crystal & symmetry & case & theory & remark & result \\
\hline
triclinic BaCdAs$_{2}$O$_{7}$ & P-1 & - & r2SCAN meta-GGA & - & C$_{24}$ 7.0 GPa; C$_{25}$ 0.5 GPa; C$_{26}$ -4.0 GPa; C$_{34}$ 6.8 GPa; C$_{35}$ -7.8 GPa; C$_{36}$ -2.2 GPa \\
monoclinic Na$_{2}$PdBr$_{6}$ & P2$_{1}$/c & - & r2SCAN+SOC & - & energy separation of the spin-split valence bands 0.00 meV; valence-band spin-splitting strength α$_{v}$ 0.00 eV Å; spin splitting Δ$_{CB}$ 0.00 meV; spin-splitting parameter α of the conduction band 0.00 eV Å \\
K2H2Se & C2/c & - & r2SCAN meta-GGA & - & atomic volume 22.8 Å^3/atom \\
orthorhombic IrPtAl$_{2}$ & Cmmm & - & r2SCAN meta-GGA & metallic, and in good metals electrons carry most of the heat & Pugh's ductility index (B/G) 2.21; P-wave velocity V$_{P}$ 5.28 km s⁻¹; speed of sound (transverse waves) 2.81 km s⁻¹; mean sound velocity v$_{m}$ 3.13 km s⁻¹; θ$_{D}$ 388 K; amorphous limit of the lattice thermal conductivity 1.0 W/(m·K) \\
monoclinic Cu$_{2}$AuF$_{8}$ & C2/m & - & r2SCAN+U+rVV10 & - & total magnetic moment per atom 0.09 Bohr magnetons per atom \\
orthorhombic Y$_{2}$In$_{5}$Ge & Pmmm & - & r2SCAN meta-GGA & - & atomic volume 23.8 Å^3/atom \\
triclinic GaSe$_{2}$ & P-1 & - & r2SCAN+rVV10 & - & atomic volume 25.6 Å^3/atom \\
cubic Ba$_{2}$NdIrO$_{6}$ & Fm-3m & - & r2SCAN meta-GGA & 4f levels left out & N(E$_{F}$) including spin-orbit coupling 0.35 per eV per atom \\
rhombohedral Li$_{7}$N$_{2}$Cl & R-3m & - & r2SCAN meta-GGA & - & Bader partial charge averaged over Li sites 0.86 e; Bader partial charge averaged over N sites -2.51 e; Bader partial charge averaged over Cl sites -0.97 e \\
monoclinic YSb$_{3}$Te$_{6}$ & P2$_{1}$/m & 121Sb Mössbauer spectrum & r2SCAN+rVV10 & - & average isomer shift relative to InSb -5.80 mm/s \\
monoclinic ScAuZn$_{11}$ & C2/m & - & r2SCAN meta-GGA & - & bulk modulus B 102 GPa \\
triclinic C$_{12}$H$_{4}$O$_{2}$S$_{5}$ & P-1 & - & r2SCAN+rVV10 & - & average electron effective mass 2.80 m₀ \\
triclinic Ca$_{2}$PbCuF$_{8}$ & P-1 & - & r2SCAN+U & - & EFG tensor eigenvalue V$_{zz}$ for Ca -1.53 ×10²¹ V/m²; EFG asymmetry (Ca) 0.65; magnitude of the Ca quadrupole coupling constant 1.50 MHz; highest-frequency Ca NQR line 0.308 MHz; EFG tensor eigenvalue V$_{zz}$ for Pb 10.6 ×10²¹ V/m²; EFG asymmetry (Pb) 0.93 \\
orthorhombic Na$_{2}$AgRuF$_{8}$ & Cmmm & - & r2SCAN meta-GGA & - & average electron effective mass 1.50 m₀ \\
orthorhombic AcI$_{2}$Br & Cmcm & - & r2SCAN+rVV10 & - & electron effective mass along [100] 0.86 m₀; electron effective mass along [010] 0.87 m₀; electron m* (∥ c) 1.3 m₀ \\
K2Cu3Zn(PO4)3F & P21/m & - & r2SCAN meta-GGA & - & conduction-band density-of-states effective mass 18 m₀; effective density of states at the conduction band edge at 300 K 1.9e+21 cm⁻³; spacing of the two lowest conduction bands in the spin channel of the CBM 0.02 eV; m$_{h}$ 10 m₀; m*$_{DOS}$,h 9.7 m₀; N$_{v}$ at 300 K 7.5e+20 cm⁻³ \\